Computed values

We ran HSE06 on r2SCAN+rVV10 geometries on a free-standing (110) film of 8 cation layers cut from monoclinic (P21/c) HfO2 (at +3% biaxial strain, bare) (remark: this method missed its lab check; the k-mesh can miss a band edge) and found that its ionization energy (IE) from the bulk VBM to the mean vacuum level of the two faces is 6.79 eV.
When an unsupported (100) nanosheet comprising 6 cationic layers of orthorhombic Pca21-ZrO2 (polar axis along c, 4 H2O adsorbed on each surface per 26 Å² cell) is calculated with HSE06 on r2SCAN+rVV10 geometries (remark: not checked against measurements; some molecules are loosely bound and turn easily; sensitive to the arrangement of H; the k-mesh can miss a band edge), the ionization energy (IE) on the side with the higher vacuum energy is 8.15 eV, the ionization energy of the surface with the lower vacuum level is 6.58 eV, the depth of the conduction band minimum below the higher of the two surface vacuum levels is 2.54 eV, the electron affinity of the surface with the lower vacuum level is 0.97 eV and the calculated E_g (counting any surface states) is 5.60 eV.